Simulation summary

diffusion of the pair of substitutional Ru and a vacancy on Al sites in bulk CsCl-type IrAl / PBEsol (remark: not checked against measurements) / migration energy barrier: 3.77 eV
diffusion of the Mo self-interstitial along the coincidence interface of tetragonal MoSi2(110) with Ta-terminated WC-type TaN(0001), matched at 4:9 surface cells, rotated by 0.1°, TaN strained by 2.8% and 2.5% / r2SCAN (remark: this method missed its lab check; an idealized interface; may depend on the cell's width; the defect's lowest form includes an antisite, and might come apart; a path might leave an antisite behind) / migration activation energy Ea,m parallel to [-111]: 2.68 eV / in-plane migration barrier perpendicular to [-111]: 2.84 eV / lowest-direction migration energy relative to bulk: 1.29 eV / migration barrier in the easiest direction minus the bulk's, plus the segregation energy: -2.28 eV